{"compound": "the gas-phase dissociative electron attachment e⁻ + C5F12 → CF3CF2CF2CF2CF2⁻ + F", "system": "parent molecule: perfluoropentane", "method": "B2GP-PLYP-D3(BJ)//ωB97X-D3(BJ)", "remark": "not checked against measurements", "thermodynamic threshold energy at 0 K [eV]": 3.14}
{"compound": "ion-pair production in the gas phase (e + SiH3I → SiH3⁺ + I⁻ + e)", "method": "CCSD(T)//ωB97X-D3(BJ)", "remark": "not checked against measurements", "thermodynamic threshold energy at 0 K [eV]": 8.22}
{"compound": "gas-phase dissociative ionization e⁻ + SnH3(NHtBu) → SnH3⁺ + NHtBu + 2 e⁻", "method": "B2GP-PLYP-D3(BJ)//ωB97X-D3(BJ)", "remark": "not checked against measurements", "thermodynamic threshold energy at 0 K [eV]": 10.49}
{"compound": "the gas-phase dissociative electron attachment e⁻ + TiF4(thf) → TiF3(thf) + F⁻", "system": "thf: tetrahydrofuran", "method": "B2GP-PLYP-D3(BJ)//ωB97X-D3(BJ)", "remark": "not checked against measurements", "thermodynamic threshold energy at 0 K [eV]": 2.01}